## Hf2ZrSSe5 [P3m1], (0001)-plane biaxial strain: +1.5%
PBE+D3(BJ) results
strain energy E_s: 4.557 meV/atom
direction-averaged in-plane stress σ_ip (positive for tension): 2.035 GPa

## PdNi3 [C2/m], +2.4% [001] uniaxial strain, lateral dimensions fixed
MEAM (force field) results
strain energy E_s: 5.054 meV/atom
uniaxial tensile stress (negative in compression): 5.474 GPa

## 2H-tungsten diselenide [P63/mmc], (0001)-plane biaxial strain: -3%
PBE+D3(BJ) results
strain energy E_s: 28.13 meV/atom
direction-averaged in-plane stress σ_ip (positive for tension): -7.899 GPa

## FePt3 [P4/mmm], uniaxial strain ε = -0.8% along [001]
MEAM (force field) results
strain energy E_s: 0.378 meV/atom
uniaxial tensile stress (negative in compression): -1.049 GPa

## In2Ga2AlAs5 [Imm2], +3.6% biaxial strain in the (001) plane, other dimensions held
PET-MAD-S 1.6 (machine-learned potential) results
strain energy E_s: 25.61 meV/atom
direction-averaged in-plane stress σ_ip (positive for tension): 4.242 GPa

## sodium bismuth sulfide [I41/amd], +2.4% [100] uniaxial strain, lateral dimensions fixed
MACE-MPA-0 (machine-learned potential) results
strain energy E_s: 4.588 meV/atom
uniaxial tensile stress (negative in compression): 2.434 GPa

## Ge3Si11 [R3m], uniaxial strain ε = +1% along [0001]
Tersoff (force field) results
strain energy E_s: 1.042 meV/atom
uniaxial tensile stress (negative in compression): 1.625 GPa

## TaPbSe2 [P-6m2], -3% [11-20] uniaxial strain, lateral dimensions fixed
LDA results
remark: doubtful
strain energy E_s: 10.10 meV/atom

## wurtzite lithium chloride, uniaxial strain ε = +1.6% along [0001]
RPBE results
strain energy E_s: 0.450 meV/atom
uniaxial tensile stress (negative in compression): 0.395 GPa

## WCoPtNi [Pmmm], +0.8% biaxial strain in the (001) plane
MACE-MPA-0 (machine-learned potential) results
strain energy E_s: 2.072 meV/atom
direction-averaged in-plane stress σ_ip (positive for tension): 3.088 GPa

## alpha-gallium(III) oxide [R-3c], uniaxial strain ε = -2% along [0001]
GFN1-xTB (tight binding) results
strain energy E_s: 2.427 meV/atom
uniaxial tensile stress (negative in compression): -3.753 GPa

## ordered Hf0.25Ti0.75O2 [P-4m2], shear strain of +4.5% between the [110] and [001] directions
GFN1-xTB (tight binding) results
remark: doubtful: the cells may differ in a second way, such as a distortion that only some of them made, so their differences needn't come from the stated change
strain energy E_s: -4.077 meV/atom

## Ta5V2C6Si [R3m], +3% (0001) biaxial strain, out-of-plane dimension fixed
r2SCAN results
remark: doubtful
strain energy E_s: 39.24 meV/atom

## InGaSnO5 [P2/m], -3% biaxial strain in the (001) plane
PBE results
strain energy E_s: 18.93 meV/atom
direction-averaged in-plane stress σ_ip (positive for tension): -7.405 GPa

## ordered Hf0.25Zr0.75Se2 [P-3m1], (0001)-plane biaxial strain: +0.5%
r2SCAN+rVV10 results
strain energy E_s: 0.557 meV/atom
direction-averaged in-plane stress σ_ip (positive for tension): 0.692 GPa

## tetradymite-type Bi2Se2Te, uniaxial strain ε = +1.6% along [11-20]
GFN1-xTB (tight binding) results
strain energy E_s: 0.835 meV/atom
uniaxial tensile stress (negative in compression): 0.608 GPa